Calculated properties

r2SCAN+U gives 3R-silver nickelate (#166) a Bader partial charge averaged over Ag sites of 0.56 e, a Bader partial charge averaged over Ni sites of 1.43 e and a Bader partial charge averaged over O sites of -1.00 e.
r2SCAN+rVV10 predicts that BaTe₄Cl₆ (#2) has a Bader partial charge averaged over Ba sites of 1.64 e, a Bader partial charge averaged over Te sites of 0.55 e and a Bader partial charge averaged over Cl sites of -0.64 e.
r2SCAN meta-GGA gives ZnPt₆Zr (#123) a Bader partial charge averaged over Zr sites of 1.96 e, a Bader partial charge averaged over Pt sites of -0.45 e and a Bader partial charge averaged over Zn sites of 0.77 e.
r2SCAN+rVV10 predicts that TbH₂Br (#166) has a Bader partial charge averaged over Tb sites of 1.90 e, a Bader partial charge averaged over H sites of -0.63 e and a Bader partial charge averaged over Br sites of -0.65 e.
r2SCAN meta-GGA predicts that RhYCaGe₂ (#12) has a Bader partial charge averaged over Ca sites of 1.36 e, a Bader partial charge averaged over Y sites of 1.66 e, a Bader partial charge averaged over Rh sites of -1.16 e and a Bader partial charge averaged over Ge sites of -0.93 e.
r2SCAN meta-GGA gives Y5IrCu4 (P4/mmm) a Bader partial charge averaged over Y sites of 1.55 e, a Bader partial charge averaged over Ir sites of -1.99 e and a Bader partial charge averaged over Cu sites of -1.45 e.
r2SCAN+rVV10 predicts that C17H13F4NO (P-1) has a Bader partial charge averaged over C sites of 0.26 e, a Bader partial charge averaged over H sites of 0.07 e, a Bader partial charge averaged over O sites of -1.14 e, a Bader partial charge averaged over N sites of -1.34 e and a Bader partial charge averaged over F sites of -0.68 e.
r2SCAN+rVV10 predicts that C14H11Br2N3O2 (P-1) has a Bader partial charge averaged over C sites of 0.27 e, a Bader partial charge averaged over H sites of 0.13 e, a Bader partial charge averaged over O sites of -0.96 e, a Bader partial charge averaged over N sites of -1.05 e and a Bader partial charge averaged over Br sites of -0.07 e.
r2SCAN meta-GGA gives kesterite CZGS a Bader partial charge averaged over Cu sites of 0.54 e, a Bader partial charge averaged over Zn sites of 0.95 e, a Bader partial charge averaged over Ge sites of 1.36 e and a Bader partial charge averaged over S sites of -0.85 e.
r2SCAN meta-GGA predicts that Ni₉La₂Ca (#166) has a Bader partial charge averaged over Ca sites of 1.34 e, a Bader partial charge averaged over La sites of 1.16 e and a Bader partial charge averaged over Ni sites of -0.41 e.
r2SCAN meta-GGA predicts that NbTa₂TiC₄ (#10) has a Bader partial charge averaged over Ti sites of 1.77 e, a Bader partial charge averaged over Ta sites of 2.03 e, a Bader partial charge averaged over Nb sites of 1.86 e and a Bader partial charge averaged over C sites of -1.92 e.
r2SCAN+U gives VK₄F₆ (#167) a Bader partial charge averaged over K sites of 0.88 e, a Bader partial charge averaged over V sites of 1.58 e and a Bader partial charge averaged over F sites of -0.85 e.
r2SCAN+rVV10 predicts that La₂SbTe (#166) has a Bader partial charge averaged over La sites of 1.55 e, a Bader partial charge averaged over Sb sites of -1.71 e and a Bader partial charge averaged over Te sites of -1.40 e.
r2SCAN meta-GGA predicts that Rh₂Mn (#62) has a Bader partial charge averaged over Mn sites of 0.81 e and a Bader partial charge averaged over Rh sites of -0.41 e.
r2SCAN+U predicts that URb₂CsF₆ (#146) has a Bader partial charge averaged over Cs sites of 0.92 e, a Bader partial charge averaged over Rb sites of 0.90 e, a Bader partial charge averaged over U sites of 2.33 e and a Bader partial charge averaged over F sites of -0.84 e.
r2SCAN meta-GGA gives Ni₂Mn (#63) a Bader partial charge averaged over Mn sites of 0.61 e and a Bader partial charge averaged over Ni sites of -0.31 e.